With RPBE ΔSCF on r2SCAN+rVV10 geometries, we obtain for a surface Cu atom (bonded to H and 9 Cu, and to Al of the adsorbate; 0.1 Å above the adsorbate-free surface's top heavy atom; one of 2 alike) beside reacted AlH3(NMe3) (split into C3H11AlN (on Cu) and H (on Cu)) on clean Cu(111) (adsorption density 1.14 nm⁻²) (remark: its lab check passed, but had no case like this; other products may be lower) a core-level Cu 2p3/2 binding energy (from the Fermi level, calibrated to one measured line) of 933.12 eV and a core-level Cu 2p3/2 binding-energy shift (relative to the substrate's own line) of 0.31 eV. With r2SCAN+rVV10, we obtain for a parallel bilayer of HfS2 sliding from AbC AbC to AbC BcA stacking (sites lettered from the bottom, anions in capitals) a lattice constant (fixed at the lone layer's) of 3.627 Å. Calculations on tetragonal (P42/nmc) HfO2 with Al on 6.25% of the cation sites and compensating vacancies on 1.56% of the O sites (clamped to the polar phase's (111) plane at -2% biaxial strain, in its own lowest orientation, one quasi-random Hf30Al2O63 cell) with r²SCAN (remark: the same calculation in r2SCAN+rVV10 missed its lab check; the polar phase is strongly distorted; the tetragonal cell is distorted, and is tetragonal only on average) yield an energy relative to the polar Pca21 film of 2.2 meV per formula unit. With optB88-vdW//rev-vdW-DF2, we obtain for the dissociation of adsorbed SiCl₃OCH₃ into adsorbed CH₃O and SiCl₃ on the Si-terminated NbSi₂(101̄2) surface (remark: not checked against measurements) a reaction energy (each species adsorbed separately) of -0.76 eV. Calculations on Coᵢ migration in ZnO (zinc(II) oxide) (path: the lowest for long-range travel within one plane, charge +2) with HSE (remark: a rival form or path lies close; a doubtful electronic state; not checked against measurements) yield a migration volume (positive if pressure raises the barrier) of 7.6 Å³. With r²SCAN, we obtain for a C_{N}-O_{N} pair in beta-trisilicon tetranitride (charge 0, Cs symmetry, atom: the defect's C, with 3 Si as neighbours) a single-atom (Einstein) wavenumber (stiffest axis, with all other atoms held) of 1088 cm-1, a single-atom (Einstein) wavenumber (middle axis, with all other atoms held) of 952 cm-1 and a single-atom (Einstein) wavenumber (softest axis, with all other atoms held) of 400 cm-1. Calculations on MoSi2-type Hf₂Cu [#139] (cell and coordinates from the r²SCAN meta-GGA) with r2SCAN + Boltzmann transport with a constant relaxation time (remark: this method missed its lab check on Hall coefficients for a constant mean free path; a component's sign depends on the scattering that is assumed) yield an ordinary weak-field Hall coefficient at 295 K (negative if electron-like) (field along a) of 6.00 ×10⁻¹⁰ m³/C, an ordinary weak-field Hall coefficient at 295 K (negative if electron-like) (field along c) of 0.431 ×10⁻¹⁰ m³/C and an ordinary weak-field Hall coefficient at 295 K (negative if electron-like) (averaged over directions) of 4.14 ×10⁻¹⁰ m³/C. With rev-vdW-DF2//r2SCAN+rVV10, we obtain for MoF6 adsorbed on a full inhibitor layer of acetic acid (bound by AcOH + OH* → C2H3O2* + H2O; 3.4 per nm²) on amorphous SiO2 with 4.1 OH per nm² (1.45 nm² cell) (remark: not checked against measurements; one patch of a glass that a learned potential made; the slab has a lower form) a molecular adsorption energy (negative if bound) of -0.24 eV. Calculations on In substituting for one Mo atom 4.0 Å beneath the stepped Mo(321) surface with rev-vdW-DF2 yield a height of In above the clean surface's top atoms of -3.99 Å, a displacement of In from the lattice site of 0.02 Å, a distance from In to the nearest Mo of 2.79 Å, a Bader charge of In of -0.06 e and a largest displacement of a host atom of 0.11 Å. Calculations on polar o-phase (Pca21) Hf₀.₅Zr₀.₅O₂ containing uncompensated O vacancies at a site concentration of 4.69% (cell and ions relaxed to zero stress, single Hf₁₆Zr₁₆O₆₁ SQS cell) with r2SCAN+rVV10 (remark: not checked against measurements) yield a lattice constant a of 5.246 Å, a lattice constant b of 5.041 Å and a lattice constant c of 5.033 Å. With scalar-relativistic LDA, we obtain for an isolated pair of neutral Pd and Os atoms (lowest electronic state found, relative to the separate atoms) (remark: not checked against measurements) an interaction energy (0.4 Å apart) of 7826.3 eV, an interaction energy (0.45 Å apart) of 5411.0 eV, an interaction energy (0.5 Å apart) of 3834.0 eV, an interaction energy (0.6 Å apart) of 2075.9 eV, an interaction energy (0.7 Å apart) of 1186.4 eV and an interaction energy (0.8 Å apart) of 687.9 eV. With rev-vdW-DF2, we obtain for monolayer WS₂ on bilayer MoS₂ with the bottom-to-top stacking sequence AbA CaC AcA (stacking listed bottom to top, anions in uppercase, layers strained to a common in-plane lattice constant) (remark: not checked against measurements) a valence band maximum relative to the vacuum above of -5.526 eV and a conduction band minimum relative to the vacuum above of -4.432 eV. With r2SCAN with spin–orbit coupling + Boltzmann transport with a constant mean free path, we obtain for Y2C3 [I-43d] (r2SCAN structure) (remark: the same calculation in r2SCAN missed its lab check) an apparent carrier density from the size of the mean Hall coefficient at 295 K of 0.499 ×10²² cm⁻³ and a Hall mobility at 295 K per nm of mean free path of 2.25 cm²/(V s). With rev-vdW-DF2, we obtain for IrF₆ adsorbed on Al-precovered Ir(211) with 3.7 Al atoms per nm² (slab cell with a surface area of 1.09 nm²) (remark: the surface itself rearranges; it may split as it lands) a shortest bond from adsorbate Ir to surface Al of 2.98 Å, a shortest bond from adsorbate F to surface Al of 1.73 Å, a shortest bond from adsorbate F to surface Ir of 2.23 Å and a longest Ir-F bond length within the adsorbate of 2.19 Å. With r²SCAN, we obtain for an O atom (bonded to 3 In and 1 Zn; to 2 In and 1 Zn without the defect; 3.85 Å from the defect) at interstitial H (charge -1; as a hydroxyl; nearest metals Zn at 2.4 Å, In at 2.6 Å, In at 2.6 Å, In at 2.9 Å and Zn at 3.2 Å) in underdense amorphous InGaZnO₄ of density 4.75 g/cm³ (remark: such values missed their lab check; a learned potential made the glass; it may ionize in a larger cell; metals trap two of the electrons, and in HSE06 such forms are almost never as stable as charge +1) a quadrupole coupling C_Q of ¹⁷O of -2.61 MHz and a field-gradient asymmetry η of 0.65. With rev-vdW-DF2 on r2SCAN+rVV10 geometries, we obtain for the reaction Si-CH3 + H2 → Si-H + CH4 of one molecule with one Si-CH3 bond in hydrogenated amorphous silicon carbonitride (SiCN:H) with 39% H (modelled as Si36N22C28H54) (at one 1.87 Å bond picked for a low transition state, with the attacked Si bonded to 2 N and 2 C, and the leaving C to 3 H and 1 Si at angles of 109°, 110° and 114° to the bond) (remark: not checked against measurements; the glass is a bond-switching model) an energy of the molecule beside the bond before it reacts (relative to the free gas and the empty glass) of -0.11 eV. Calculations on the gas-phase reaction SH2 → SH + H with a collision-limit estimate on ωB97M-V//PBE0-D3(BJ) (remark: not checked against measurements) yield a log10 of an upper bound on the high-pressure rate constant in s⁻¹ (200 °C) of -26.0, a log10 of an upper bound on the high-pressure rate constant in s⁻¹ (300 °C) of -18.6 and a log10 of an upper bound on the high-pressure rate constant in s⁻¹ (400 °C) of -13.4. Calculations on CH₃C(C)C(CH)CH₃* + O* → CH₃C(C)C(C)CH₃* + OH* on Ru(0001) with harmonic transition-state theory on r2SCAN+rVV10//rev-vdW-DF2 (remark: the same calculation in rev-vdW-DF2 missed its lab check on barriers) yield a log10 of the forward rate constant in s⁻¹ (200 °C, per site at unit coverages) of -3.0, a log10 of the forward rate constant in s⁻¹ (300 °C, per site at unit coverages) of -0.1, a log10 of the forward rate constant in s⁻¹ (400 °C, per site at unit coverages) of 1.9 and a log10 of the backward rate constant in s⁻¹ (300 °C, per site at unit coverages) of 4.0. With B2GP-PLYP-D3(BJ)//ωB97X-D3(BJ), we obtain for the reaction TaCl₄(O₂CH)(g) → TaCl₃(O₂CH)(g) + Cl(g) (remark: not checked against measurements) a bond dissociation energy at 0 K of 3.97 eV. Calculations on Ruᵢ in tetragonal barium titanium oxide with G₀W₀@r2SCAN + r2SCAN relaxation energies (remark: the perfect host is probably unstable at 0 K; a lower state may be missing; less sure for a partly filled d or f shell; the host's gap is unsure; not converged with the cell's size; not checked against measurements) yield a transition level above valence band (+1/0) of 2.80 eV. Calculations on N on O's site in amorphous In-Zn oxide (In:Zn = 5:1) (at an O site originally bonded to Zn at 2.07 Å, In at 2.16 Å, In at 2.19 Å, In at 2.33 Å, Fermi level at the conduction band minimum, against ½N2 and ½O2) with r²SCAN (remark: a learned potential made the glass; not checked against measurements, and a related check on crystals missed; a single hole may be bound too weakly; one site in one model) yield a formation energy (charge 0) of 4.85 eV. With r2SCAN+rVV10, we obtain for wurtzite AlN with Si on 6.25% of the cation sites and compensating vacancies on 2.08% of the cation sites ((0001) film at 0% biaxial strain, one quasi-random Al44Si3N48 cell) a mean Bader charge of Al of 2.50 e, a mean Bader charge of Si of 3.16 e and a mean Bader charge of N of -2.49 e. With r2SCAN+rVV10, we obtain for wurtzite-type GaN with boron substituted on 4.17% of the cation sites ((0001) epitaxial film, 0% biaxial strain, alloy modeled by one Ga₄₆B₂N₄₈ SQS) a volume per cation site of 22.07 Å³, a c/a ratio of 1.629, a mean internal parameter u of 0.3766 and a mean in-plane stress (positive if tensile) of -0.1 GPa. Calculations on O_i defect in amorphous In-Ga oxide, cation ratio In:Ga = 2:1 (site that forms a peroxide in charge state 0, with one O bonded to In at 2.26 and 2.35 Å and the other to Ga at 1.93 Å and In at 2.21 and 2.40 Å) with HSE06 (relaxed in HSE06) (remark: a learned potential made the glass; not checked against measurements, and a related check on crystals missed; the RPA puts such levels lower in energy; one site in one model; includes a lasting rearrangement of the glass) yield a transition level below conduction band (0/-2) of 1.21 eV. With r2SCAN+rVV10, we obtain for oxygen-deficient Zn-doped rutile TiO₂ (2 Ti-site Zn and 2 O vacancies in 8 f.u.) (relaxed to zero stress, lowest-energy configuration sampled, SG P1) (remark: not checked against measurements; the rutile cell is probably only metastable) a mean bond length of Zn of 1.993 Å, a shortest bond of Zn of 1.876 Å, an effective coordination number of Zn of 4.3, a largest displacement of Zn from its ideal site of 0.53 Å, a mean bond length of Ti of 1.907 Å and a shortest bond of Ti of 1.734 Å. With r²SCAN, we obtain for Tl-substituted SiGe (F-43m, 3.12% Tl occupancy on the Ge site, 7.3×10²⁰ cm⁻³) (atomically ordered alloy, neutral dopants on a regular lattice, r2SCAN cell of the dopant-free crystal, SOC off) (remark: not checked against measurements) a Fermi level below the valence band edge of 0.274 eV and a Fermi level below the conduction band edge of 0.912 eV. With PBEsol on r2SCAN+rVV10 geometries, we obtain for a (110)-stacked superlattice of MgO and BeO, both in the sodium chloride structure (7 and 1 cation planes in turn, stress-free, space group Pm, pseudocubic axes a ≤ b) (remark: not checked against measurements) a mean Born effective charge of Mg along a of 1.97 e, a mean Born effective charge of Mg along b of 1.97 e, a mean Born effective charge of Mg along c of 1.98 e, a mean Born effective charge of Be along a of 1.85 e, a mean Born effective charge of Be along b of 1.85 e and a mean Born effective charge of Be along c of 1.73 e. With ωB97M-V//ωB97X-D3(BJ), we obtain for gaseous Mo(C6H6)(CO)⁺ (doublet, cation of: (benzene)(carbonyl)molybdenum) an electronic energy of the quartet relative to the doublet of 0.50 eV. With HSE, we obtain for Ni_{Si} in zinc blende carborundum (remark: this method missed its lab check on levels) an emission width at 300 K (electron capture at charge 0) of 0.37 eV. Calculations on bis(ethylcyclopentadienyl)ruthenium adsorbed on a full inhibitor layer of 1,2,4-triazole (bound by triazole → C2H2N3* + ½ H2; 5.6 per nm²) on bare TiN(100) (1.78 nm² cell, gas at 10 Pa) with transition-state theory on optB88-vdW//r2SCAN+rVV10 (remark: not checked against measurements; with estimated vibrations) yield a log10 of the equilibrium fractional coverage by the intact molecule, ignoring reactions (250 °C) of -3.7. With r²SCAN, we obtain for H interstitial near the amorphous Al₂O₃/amorphous In₃GaZn₂O₈ interface (3.6 Å deep in the amorphous In₃GaZn₂O₈ measured from interface #2, number of bonds: 1 to O for charge +1 e, 1 to In and 1 to Zn for charge -1 e) (remark: one site in one model; shallow levels aren't counted) a stable charge across the gap of amorphous In3GaZn2O8 of 1 e. With HSE06 on r2SCAN geometries, we obtain for He_i at the I1 fault lying in the (0001) plane in hexagonal AlN (aluminium nitride) [#186] (q = 0) (remark: not checked against measurements) a segregation energy (on the lowest site in the fault, negative if bound) of 0.322 eV and a segregation energy (on the lowest site near the fault, negative if bound) of -0.005 eV.